First-principles data

With GGA-PBEsol, we obtain for MnIrPt6 in I4/mmm an atomic volume of 14.7 Å³/atom.

Calculations on InAl2GaP3Sb in Imm2 with PBE0 yield a calculated Eg of 1.90 eV.

With r²SCAN, we obtain for Sn3Cd3SSe5 in P3m1 (in the unit cell of Pb3Cd3SSe5) an electron band mass of 0.25 m_e.

Calculations on Mg4WTe3O16 in C2 ((001) in-plane biaxial strain of -3%) with GLLB-SC yield a calculated Eg of 4.85 eV.

With r2SCAN+D3(BJ)-ATM, we obtain for BaSr3Pt4Te4 in C2/m (uniaxially strained by -1% along [010]) an atomic volume of 26.7 Å³/atom.

Calculations on α-TeVO4 in P21/c with r²SCAN yield a shortest bond length from V to its first coordination sphere of 1.709 Å and a longest V bond length in the first coordination shell of 2.071 Å.

With PET-OMAD-S (machine-learned potential), we obtain for PtPdCdIn in Pmmm an incompressibility of 140 GPa.

With HSE, we obtain for TlAsP2S6 in P21 a ⟨d⟩ from the As site to its 5 NNs of 2.592 Å.

Calculations on HfTiZr4Si4 in P4/m with GGA-PBEsol yield a minimum optical phonon frequency ω_min at the Γ point (imaginary modes negative) of 110.5 cm-1.

Calculations on Hf6InBi in Pm-3 with HSE yield a near-Fermi-level density of states (DOS, window half-width ≈ 0.2 eV) of 0.815 states/eV per atom.

Calculations on CsMnVCl6 in P312 with DFT-LDA yield a near-Fermi-level density of states (DOS, window half-width ≈ 0.2 eV) of 0.778 states/eV per atom, a degree of spin polarisation around EF of 100 % and a highest spin magnetic moment among all atomic sites of 4.270 Bohr magnetons.

With rev-vdW-DF2, we obtain for RaO10 in P4/mmm an atomic volume of 18.4 Å³/atom.

With EAM (force field), we obtain for TiPt7 in Fm-3m an incompressibility of 252 GPa.

Calculations on Fe13Ge3 in Pm-3m (uniaxially strained by +3% along [111]) with PET-OMat-S (machine-learned potential) yield an energy relative to the unstrained structure of 7.585 meV/atom and a uniaxial stress σ (positive in tension) of 6.518 GPa.

Calculations on Co2SbO6 in P-31m with GGA-PBEsol yield an atomic volume of 9.5 Å³/atom.

With WC, we obtain for Co2GaGe in Fm-3m (uniaxially strained by +2.25% along [111]) a total magnetic moment per atom of 0.29 μB per atom.